Computed values

## 4H-SiC(0001), with one H on each top Si atom, after replacing 1.0 H per nm² by Br, 0.98 nm² cell
r2SCAN+rVV10 results
remark: from a provisional projection; on the hexagonally stacked one of this polytype's two terraces
bond-averaged Br-Si ICOHP for added Br atoms with Si coordination number 1: -6.39 eV
mean ICOBI per Br–Si bond, added Br with 1 Si neighbours: 0.86